DFT results

Sr2AgZn4Ga3 (space group #115), neutral Zn_i center, 30-atom supercell, referenced to the pure elements by DFT-r2SCAN => formation energy E_f 1.4 eV
Ca9Mg9Pd16Au2Si18 (space group #8), near configuration by DFT-HSE06 (remark: doubtful: it includes the strain energy of another functional's geometry) => pair association energy (negative favors association) 0.045 eV
Ta3MoRu10Co2 (space group #139) by SevenNet-0 (machine-learned potential) => volume 14 Å3/atom
chalcopyrite CuGaS2, Sn_Ga center, site fraction 1/8 by DFT-HSE06 => calculated HOMO-LUMO gap 0.000 eV
BaO6Br2 (space group #15), neutral Va_Ba center, 36-atom supercell, referenced to the pure elements by r²SCAN+D4 (remark: doubtful: it includes the strain energy of another functional's geometry) => formation energy E_f 12.7 eV
Y2Ni12P7 (space group P-6), Cl substituting for P (3-fold site), 1 in 14 by r²SCAN+rVV10 => substitution energy E_sub 1.2 eV
NaRuPb2O6 (space group #14), (001) facet, thickness t = 12.1 Å by DFT-HSE06 => net magnetization 0.1 μB per atom
MoRh3Zn2 (space group P4/mmm), (110) surface, 6.0 Å film by r²SCAN+rVV10 => E_vac − EF 4.8 eV
SrAgO2 (space group C2/m) by rSCAN => conduction-band effective mass 0.49 m0
BaLaF5 (space group C2/c), K substituting for Ba, 1 in 6 by r²SCAN+D3(BJ) (remark: doubtful: it includes the strain energy of another functional's geometry) => substitution energy E_sub 7.4 eV
K5AuO2Te (space group #123), neutral Va_K center (10-fold site), 36-atom supercell, referenced to the pure elements by r²SCAN+D3(BJ) => formation energy E_f 2.7 eV
M-type GdTaO4 (space group C2/c), Ti substituting for Ta, 1 in 4 by DFT-r2SCAN => substitution energy E_sub 2.5 eV
LaScGeO5 (space group #15), Y_La center, site fraction 1/4 by PET-OMat-S (machine-learned potential) => substitution energy E_sub 0.3 eV
Ta3Mo (space group #51), (100) facet, thickness t = 9.2 Å by DFT-PBEsol => mean density of states in a window of roughly ±0.2 eV centred on EF 1.045 states/eV per atom
V2WFe (space group #225) by MACE-MPA-0 (machine-learned potential) => isotropic shear modulus μ (Hill approximation) 85.58 GPa, E_VRH 232.0 GPa, elastic stiffness coefficient c11 391.3 GPa, elastic stiffness coefficient c12 205.8 GPa, elastic stiffness coefficient c44 81.09 GPa, VRH Poisson's ratio 0.355
wurtz-stannite Ag2ZnSiS4 by DFT-HSE06 => calculated band gap Eg 2.5 eV [experiment: Ag2ZnSiS4 (Pc): optical gap 3.28 eV]